First-principles data

Task: estimate the r²SCAN shifted to the HSE06 gap result for Na₃HoSi₂O₇ (space group P6₃/m).
Answer: refractive index at long wavelengths 1.58, electronic permittivity 2.51, refractive index at 589 nm 1.60, birefringence at long wavelengths 0.003, birefringence at 589 nm 0.004 and Abbe number 60

Task: estimate the GW (G₀W₀@r²SCAN) result for brookite TiO₂.
Answer: computed band gap 3.92 eV
When TiO2 (Pbca) is measured, the band gap is 3.2 eV (brookite, approximate).

Task: estimate the HSE06 result for PrNdCu₂O₂S₂ (space group P4mm) (remark: 4f levels left out).
Answer: computed least direct gap 2.88 eV

Q: What does r²SCAN give for Sc₆Ru₅Ga (space group Immm)?
A: The volume is 16.6 Å³/atom.

Q: What does r²SCAN+rVV10 give for KSmIn₂Br₆ (space group R3)?
A: The hole mass (in the ab plane) is 3.0 m_e and the hole mass (along c) is 13 m_e.

Task: estimate the r²SCAN+rVV10 result for Ba₂PaAs₃ (space group C2/m).
Answer: electron mass (at 6° from [101]) 0.53 m_e, electron mass (along b) 0.63 m_e and electron mass (at 5° from [10−1]) 1.4 m_e

Task: estimate the r²SCAN result for NaGdFeH₆ (space group F4̄3m).
Answer: highest NQR line (H) 0.048 MHz

Q: What does r²SCAN give for NbVAs (space group Pnma)?
A: The width of hyperbolic range is 0.00 eV and the mean interband ε2 from 800 to 2500 nm is 46.

Q: What does r²SCAN give for calcite LuBO3 (space group R-3c)?
A: The electrons per atom (filled shells, O 2p) is 4.9 and the band centre from the valence band top (filled shells, O 2p) is -2.82 eV.

Q: What does r²SCAN+rVV10 shifted to the HSE06 gap give for NbHBr₆ (space group P1̄)?
A: The computed onset above band gap is 0.16 eV, the onset of direct absorption at 10 per μm is 2.59 eV, the direct absorption at 589 nm is 0.00 per μm and the efficiency of an ideal solar cell 0.5 μm thick by direct absorption is 14.9 %.

Q: What does r²SCAN+rVV10 give for Cs₃Dy₂ScTe₆ (space group C2/m)?
A: The nearest neighbours (Sc–Te) is 2.98 Å, the nearest neighbours (Dy–Te) is 3.08 Å and the nearest neighbours (Cs–Te) is 3.74 Å.

Task: estimate the r²SCAN result for MgRuSi (space group Fmmm).
Answer: mean Bader charge (Mg) 1.54 e, mean Bader charge (Ru) -1.62 e and mean Bader charge (Si) 0.08 e

Task: estimate the r²SCAN result for CaAg₃Al₂ (space group P6/mmm).
Answer: bulk modulus 81 GPa

Q: What does r²SCAN give for Y₅BiP₄ (space group R3̄m)?
A: The field gradient Vzz (Bi) is -23.3 ×10²¹ V/m², the field gradient's asymmetry (Bi) is 0.00, the quadrupole coupling size (Bi) is 238 MHz and the highest NQR line (Bi) is 39.7 MHz.

Task: estimate the r²SCAN result for Th₂Al₂C₃ (space group Pnnm).
Answer: nearest neighbours (Al–C) 1.97 Å and nearest neighbours (Th–C) 2.58 Å

Task: estimate the r²SCAN result for YTi₂Pd₉ (space group P4/mmm).
Answer: mean Bader charge (Y) 1.71 e, mean Bader charge (Ti) 1.58 e and mean Bader charge (Pd) -0.54 e

Q: What does r²SCAN give for Ba₃AcIr₂O₉ (space group P6₃/mmc)?
A: The net magnetic moment is 0.07 μB/atom.

Q: What does r²SCAN+rVV10 shifted to the HSE06 gap give for Cs2ZnI4 (space group Pnma)?
A: The refractive index at 589 nm (along a) is 1.93, the refractive index at 589 nm (along b) is 1.93 and the refractive index at 589 nm (along c) is 1.91.

Q: What does r²SCAN give for Zr4Si3Sb5 (space group P-4m2)?
A: The nearest neighbours (Si–Sb) is 2.72 Å, the nearest neighbours (Si–Si) is 2.72 Å, the nearest neighbours (Zr–Si) is 2.85 Å and the nearest neighbours (Zr–Sb) is 2.94 Å.

Q: What does r²SCAN give for TiIr3Zn2 (space group Cmmm)?
A: The computed band gap is 0.00 eV.

Task: estimate the r²SCAN result for Sc₆CAs₂ (space group P2₁/c).
Answer: volume 19.5 Å³/atom

Q: What does r²SCAN give for Cs₃AlF₆ (space group R3̄)?
A: The electrons per atom (filled shells, Cs 5p) is 5.9, the band centre from the valence band top (filled shells, Cs 5p) is -4.93 eV, the electrons per atom (filled shells, Al 3p) is 0.5, the band centre from the valence band top (filled shells, Al 3p) is -2.46 eV, the electrons per atom (filled shells, F 2p) is 5.8 and the band centre from the valence band top (filled shells, F 2p) is -1.09 eV.

Q: What does r²SCAN give for Zr₂RuGa₃ (space group P6₃/mmc)?
A: The unscreened plasma energy of free electrons is 2.43 eV, the least unscreened plasma energy over polarisations is 1.96 eV, the lowest plasmon is 17.30 eV, the sunlight absorbed by an opaque piece is 46 %, the daylight through a 10 nm film is 23 % and the width of hyperbolic range is 0.00 eV.

Task: estimate the HSE06 result for AgI₃O₈ (space group Pnc2).
Answer: computed least direct gap 3.76 eV, computed band gap with spin-orbit coupling 3.50 eV and computed least direct gap with spin-orbit coupling 3.56 eV

Q: What does r²SCAN give for SmPtAs (space group P6₃/mmc)?
A: The nearest neighbours (Pt–As) is 2.49 Å, the nearest neighbours (Sm–Pt) is 3.10 Å and the nearest neighbours (Sm–As) is 3.11 Å.

Q: What does r²SCAN give for CaGa₂O₄ (space group P2₁/c)?
A: The mean electron effective mass is 0.39 m_e.

Task: estimate the r²SCAN+rVV10 result for FeZr₆Br₁₄ (space group Cmce).
Answer: mean Bader charge (Fe) -2.27 e, mean Bader charge (Zr) 1.85 e and mean Bader charge (Br) -0.63 e

Q: What does r²SCAN+rVV10 give for CaLa₅P₆ (space group C2/m)?
A: The mean Bader charge (Ca) is 1.46 e, the mean Bader charge (La) is 1.71 e and the mean Bader charge (P) is -1.67 e.

Q: What does r²SCAN shifted to the HSE06 gap give for Dion–Jacobson CsBa₂Nb₃O₁₀?
A: The onset of direct absorption at 1 per μm is 3.77 eV, the computed onset above band gap is 1.01 eV, the onset of direct absorption at 10 per μm is 4.28 eV, the direct absorption at 589 nm is 0.00 per μm and the efficiency of an ideal solar cell 0.5 μm thick by direct absorption is 0.2 %.

Q: What does r²SCAN give for Sc₂TiCo₃ (space group Cmmm)?
A: The electrons per atom (filled shells, Sc 3d) is 2.0, the band centre from the Fermi level (filled shells, Sc 3d) is -1.93 eV, the electrons per atom (filled shells, Ti 3d) is 2.9, the band centre from the Fermi level (filled shells, Ti 3d) is -2.02 eV, the electrons per atom (filled shells, Co 3d) is 7.9 and the band centre from the Fermi level (filled shells, Co 3d) is -1.98 eV.

Q: What does r²SCAN+U+rVV10 give for NH₄V(HPO₃)₂ (space group Cmc2₁)?
A: The nearest neighbours (N–H) is 1.02 Å, the nearest neighbours (H–P) is 1.39 Å, the nearest neighbours (P–O) is 1.52 Å and the nearest neighbours (V–O) is 1.98 Å.

Task: estimate the r²SCAN+U+rVV10 result for Mn₂P₄O₁₃ (space group C2/c).
Answer: field gradient Vzz (Mn) -2.14 ×10²¹ V/m², field gradient's asymmetry (Mn) 0.81, quadrupole coupling size (Mn) 17.1 MHz and highest NQR line (Mn) 4.66 MHz